DFT results

Compound & Symmetry & System & Theory & Remark & Result \\
\hline
3C-SiC & F-43m & Be on Si's site, 3C polytype, charge 0, spin 1, about C2v symmetry, nucleus: C with 4 Si at 1.89 to 1.90 Å, 3.0 Å from the atom with the most spin, mean of 4 alike & DD-PBE0 on HSE06 geometries & - & isotropic HFCC for ¹³C 4.34 MHz; dipolar ¹³C hyperfine coupling constant T (A∥ = a$_{iso}$ + 2T) 2.68 MHz; Voronoi spin population of the atom 0.047 electrons \\
BP:Sn (F-43m, [Sn] = 1.3×10²¹ cm⁻³, 3.12% of the B sublattice) & - & periodically repeated neutral dopants, lattice constants fixed at the undoped r2SCAN values, no SOC & LAK on r²SCAN geometries & not checked against measurements & Fermi level position above the conduction band edge of the undoped host in the rigid-band approximation (RBA) at the same electron count 0.296 eV; rigid-band density of states at the Fermi level of the undoped host at the same electron concentration 6.9e+21 per eV per cm³ \\
hydroxylated β-Ga$_2$O$_3$(010) surface with 5.8 terminal and 5.8 bridging OH groups per nm² & - & Ti atom (in C6H18N3Ti; bonded to 3 N, and to 3 O of the surface) of the adsorbed product of the step O-H* + Ti(NMe2)4 → O-Ti(NMe2)3* + HNMe2, 0.73 nm⁻² coverage & PBEsol ΔSCF on r²SCAN+rVV10 geometries & not checked against measurements; the product may have lower forms; less sure for a transition metal in a compound & core-level Ti 2p3/2 binding-energy shift (relative to Ti bonded to 4 N in gaseous Ti(NMe2)4) 0.95 eV \\
w-GaN(0001) capacitor with MoO$_2$-terminated SrMoO$_3$(001) electrodes under short-circuit boundary conditions & - & ferroelectric thickness 8 cation layers, mismatch strain applied to the cubic perovskite SrMoO$_3$, abrupt junctions, one domain & RPBE on r²SCAN+rVV10 geometries & the same calculation in r2SCAN+rVV10 missed its lab check; a band edge is near the Fermi level in r2SCAN+rVV10, so carriers may spill into the film; includes any change in the interface's bonding & change in electron Schottky barrier height on polarization reversal (P away from minus toward the electrode) 1.13 eV \\
HfO$_2$($\bar{1}$11) (monoclinic, clean surface) & - & one impact of a neutral 25 eV Ar atom, polar angle 75° from the surface normal, flight line 1.67 Å from Hf 0.9 Å down from the top and 1.94 Å from O 0.4 Å down from the top, slab temperature 0 K, taken at the force maximum on the projectile & r²SCAN molecular dynamics & the total energy wasn't well conserved; one trajectory, not a mean & projectile kinetic energy E$_k$ 21.28 eV \\
SiO$_2$(101) (α-cristobalite, single SiOH: 4.9 nm⁻²) & - & C atom (in C9H27N3Sn; bonded to 3 H and N; one of 6 alike) of reacted Sn(iPr)(NMe2)3 (turned into C9H27N3Sn (with H2 from the slab, on O)), 0.61 nm⁻² coverage & r²SCAN ΔSCF on r²SCAN+rVV10 geometries & not checked against measurements; other products may be lower & core-level C 1s binding-energy shift (relative to C bonded to 3 H and N in gaseous Sn(iPr)(NMe2)3) 0.96 eV \\
phosphosilicate glass (PSG) with P:Si = 1:8 (Si$_{32}$P$_4$O$_{74}$ model) & - & reaction P=O + HCl → P(Cl)-OH of one molecule with one P=O bond, lowest value found among bonds of this type & PBE0-D3(BJ) on r²SCAN+rVV10 geometries & the same calculation in r2SCAN+rVV10 missed its lab check on reaction energies; the glass is a bond-switching model & overall reaction energy from the free gas molecule and guest-free glass to the product (negative if downhill) 0.70 eV \\
β-ZrF$_4$(100) slab with one ZrF$_4$ unit added & - & ligand transfer F* + AlCl(CH3)2 → Cl* + AlF(CH3)2, which hands Cl to the added Zr atom (originally bonded to 6 F; already with 2 Cl in place of as many F), cell area 1.54 nm² & ωB97M-V//r²SCAN+rVV10 & r2SCAN+rVV10 missed its lab check on barriers; a higher saddle may lie on the way; a lower path may exist; the barrier may be largely the molecule's release from another site & activation energy from the adsorbed state 1.20 eV; energy of the transition state relative to the isolated reactants -0.52 eV; reverse barrier height referenced to the adsorbed products 0.37 eV; E$_a$,overall (largest rise from any state to a later one, incl. desorption) 1.92 eV \\
ZrO$_2$:La (Pca2₁, 6.25% cation-site substitution, 1.56% of O sites vacant for charge balance) & - & (111) film, -2% biaxial strain, Zr$_{30}$La$_2$O$_{63}$ SQS cell, homogeneous polarization switching via Pbcm with O crossing the cation planes & DFT (PBEsol) & the same calculation in r2SCAN+rVV10 missed its lab check; real films switch at far lower fields & intrinsic coercive field from the maximum slope of the switching path, forward 13.2 MV/cm; intrinsic coercive field from max. dE/dP along the path, backward switching 13.2 MV/cm \\
V_O–2H complex near the a-Al$_2$O$_3$/β-Ga$_2$O$_3$($\bar{2}$01) interface & - & at a depth of 3.3 Å inside the β-Ga$_2$O$_3$, measured from interface 1 & TASK & one site in one model; a metastable level in HSE06; the passivant doesn't stay bonded at the defect; the same calculation in HSE06 missed its lab check & thermodynamic transition level ε(+4/+3) relative to the β-Ga$_2$O$_3$ VBM 3.25 eV \\
monoclinic zirconium dioxide & P2$_1$/c & complex of a C atom occupying an O lattice site and a Ta atom occupying a Zr lattice site, charge state -1, at the O site coordinated by 4 Zr at 2.15–2.27 Å & r2SCAN meta-GGA & - & Bader charge of one Zr atom 3.0 Å from the defect center 2.57 e; q$_{Bader}$(O) averaged over 2 atoms 3.2 Å from the defect center -1.29 e; q$_{Bader}$(O) averaged over 2 atoms 3.4 Å from the defect center -1.30 e; Bader charge of one O atom 3.5 Å from the defect center -1.36 e; Bader charge of one O atom 3.7 Å from the defect center -1.36 e; Bader charge of one O atom 4.4 Å from the defect center -1.31 e \\
aluminum nitride & - & complex of a Si atom occupying an Al lattice site and a N vacancy, net magnetization 1 μB (q = -1), 0 μB (q = -2), metastable geometry for q = -1 & DD-r²SCAN & one charge is never the lowest (negative U); such values missed their lab check & full width at half maximum of the emission band at 0 K for hole capture at charge -2 0.50 eV \\